Computed values

Compound  Symmetry  Case  Functional  Resistivity times mean free path, ρλ (along c) [10⁻¹⁶ Ω m²]
W2N  #194  -  r²SCAN  8.151
SrAlPdGe2  #119  -  r²SCAN  29.89
CuAg  #129  -  r²SCAN  9.559
LaCu2GaGe  #107  fixed LaRh2GaGe cell  PBEsol  11.29
V2AlC  R-3m  on the lattice of Ti2AlC  PBEsol  10.09
Pt5Au  #123  -  PBEsol  8.278
YCu3P  #99  -  r²SCAN  17.38
LaIr3Rh2  P6/mmm  -  r²SCAN  6.499
LaSiGe  P6/mmm  -  r²SCAN  19.22
La2PtGa  #123  -  r²SCAN  19.21
ZrNbSi2As2  #99  -  r²SCAN  52.17
Nb2Cu  #129  fixed Nb2Au cell  PBEsol  14.42